{"formula": "sigma-Ta2Al", "xc": "r2SCAN", "Ta-projected mean phonon frequency [1/cm]": 131, "Al-projected mean phonon frequency [1/cm]": 309}
{"formula": "tetragonal HgCo(SCN)4", "sg": "I-4", "xc": "r2SCAN", "Hg-projected mean phonon frequency [1/cm]": 55, "Co-projected mean phonon frequency [1/cm]": 216, "C-projected mean phonon frequency [1/cm]": 747, "N-projected mean phonon frequency [1/cm]": 569, "S-projected mean phonon frequency [1/cm]": 241}
{"formula": "AgHg2InTe4", "sg": "I-42m", "xc": "r2SCAN+rVV10", "Ag-projected mean phonon frequency [1/cm]": 80, "Hg-projected mean phonon frequency [1/cm]": 58, "In-projected mean phonon frequency [1/cm]": 114, "Te-projected mean phonon frequency [1/cm]": 109}
{"formula": "tetragonal Cu[B(OH)4]Cl", "sg": "P4/n", "xc": "r2SCAN", "Cu-projected mean phonon frequency [1/cm]": 198, "H-projected mean phonon frequency [1/cm]": 1685, "B-projected mean phonon frequency [1/cm]": 854, "O-projected mean phonon frequency [1/cm]": 529, "Cl-projected mean phonon frequency [1/cm]": 133}
{"formula": "Sr7Mn4O15", "sg": "P21/c", "xc": "r2SCAN+U", "Sr-projected mean phonon frequency [1/cm]": 138, "Mn-projected mean phonon frequency [1/cm]": 347, "O-projected mean phonon frequency [1/cm]": 406}
{"formula": "monoclinic Na2Ho2B2TeO10", "sg": "P21/c", "xc": "r2SCAN", "Na-projected mean phonon frequency [1/cm]": 167, "Ho-projected mean phonon frequency [1/cm]": 145, "B-projected mean phonon frequency [1/cm]": 901, "Te-projected mean phonon frequency [1/cm]": 262, "O-projected mean phonon frequency [1/cm]": 482}
{"formula": "hexagonal Ba4Nb2O9", "sg": "P63/m", "xc": "r2SCAN", "Ba-projected mean phonon frequency [1/cm]": 98, "Nb-projected mean phonon frequency [1/cm]": 253, "O-projected mean phonon frequency [1/cm]": 371}
{"formula": "OsGa3", "sg": "P42/mnm", "xc": "r2SCAN", "Os-projected mean phonon frequency [1/cm]": 162, "Ga-projected mean phonon frequency [1/cm]": 165}